Simulation summary

Within WC, the (001) surface of NaIBr3 in P-1 (16.1 Å film) is found to have an EA of 4.93 eV.
the (11-20) hexagonal RbZnP surface in P-6m2 (thickness t = 12.2 Å) was studied in r2SCAN, where its EA equals 1.93 eV.
Within optB88-vdW, the (110) tetragonal ordered Cd0.5Hg0.5S surface in I-42d (thickness t = 6.2 Å) is found to have an EA of 4.47 eV.
A free-standing 2D crystal of tetragonal CaHI in P4/nmm (2-layer) was studied in rev-vdW-DF2, where its EA equals 3.02 eV.
Within r²SCAN+D3(BJ)-ATM+SOC, a sheet of NbS2F2 in P-1 (1 layer) is found to have an EA of 3.80 eV.
the (010) monoclinic CoPS surface in P2_1/c (thickness t = 10.7 Å) was studied in HSE06, where its EA equals 4.46 eV.
Within vdW-DF2, a free-standing 2D crystal of monoclinic MoReS4 in Cm (2-layer) (remark: doubtful) is found to have an EA of 4.78 eV.
A sheet of In2Ga4Te3S3 was studied in r²SCAN+D3(BJ) (remark: doubtful), where its EA equals 4.00 eV.
Within HSEsol, the (100) surface of Pb2HfRuO6 in I4/m (11.3 Å film) (remark: doubtful: the cell may not be fully relaxed) is found to have an EA of 4.29 eV.
the (11-20) rhombohedral ordered Sc0.4In0.6N surface in R3m (thickness t = 3.5 Å) was studied in r2SCAN, where its EA equals 2.95 eV.
A free-standing 2D crystal of trigonal Li2PtBr6 in P-31m (1 monolayer) was studied in HSE06+D3, where its EA equals 4.76 eV.
Within r²SCAN+D4, the (001) orthorhombic Sr2SiO4 surface in Fddd (thickness t = 16.1 Å) is found to have an EA of 1.89 eV.
Within r2SCAN, the (001) monoclinic Na2ThAg2Se4 surface in C2/m (thickness t = 20.8 Å) is found to have an EA of 2.41 eV.
The (100) surface of Si2GeSn in Ama2 (12.1 Å film, hydrogen-capped) was studied in LDA, where its EA equals 3.64 eV.
the (11-20) rhombohedral AlB3N4 surface in R3m (thickness t = 5.4 Å) was studied in r2SCAN, where its EA equals 2.01 eV.
Within HSE06, the (10-10) trigonal Pb2CdSe3 surface in P-3m1 (thickness t = 7.3 Å) is found to have an EA of 3.74 eV.
Within revTPSS, the (100) monoclinic PbSnO3 surface in C2/m (thickness t = 18.8 Å) is found to have an EA of 4.21 eV.
A sheet of CdSn2O2Br2 in C2/m (3 layers) was studied in r²SCAN-L, where its EA equals 3.53 eV.
Within PBEsol, the (010) orthorhombic Cd2HgS2Te surface in Imm2 (thickness t = 12.9 Å) is found to have an EA of 4.53 eV.
the (11-20) rhombohedral Al5P3AsSb surface in R3m (thickness t = 6.0 Å) was studied in PBEsol, where its EA equals 5.00 eV.
the (010) orthorhombic Na2AuCoO4 surface in Amm2 (thickness t = 5.4 Å) was studied in r2SCAN (remark: not the ground state), where its EA equals 4.12 eV.
Within PBEsol, the (11-20) rhombohedral LaZnPS surface in R-3m (thickness t = 4.3 Å) is found to have an EA of 2.91 eV.
Within r2SCAN, the (001) orthorhombic Sc2S3 surface in Fddd (thickness t = 5.5 Å) is found to have an EA of 3.72 eV.
Within rVV10, the (001) monoclinic LiMgCl2Br surface in P2_1/m (thickness t = 9.0 Å) is found to have an EA of 3.34 eV.
A free-standing 2D crystal of rhombohedral Sb2STe2 in R-3m (2-layer) was studied in rVV10, where its EA equals 4.59 eV.
the (110) triclinic CsTiSeS2 surface in P-1 (thickness t = 3.4 Å) was studied in PBEsol, where its EA equals 3.33 eV.
the (100) tetragonal SrCaTi2O6 surface in I-42m (thickness t = 5.4 Å) was studied in PBEsol, where its EA equals 2.39 eV.
The (010) surface of MgHg2SSe2 in Cmc21 (3.6 Å film) was studied in HSE06, where its EA equals 3.72 eV.
the (100) orthorhombic K2PtSb2 surface in Cmcm (thickness t = 13.8 Å) was studied in HISS, where its EA equals 2.16 eV.
Within HISS, a free-standing 2D crystal of SnAs is found to have an EA of 3.93 eV.
the (100) monoclinic Ca3N2 surface in C2/m (thickness t = 12.1 Å) was studied in LDA, where its EA equals 2.32 eV.
Within r²SCAN+rVV10, the (100) orthorhombic Rb2MgHF3 surface in Immm (thickness t = 6.1 Å) is found to have an EA of 0.51 eV.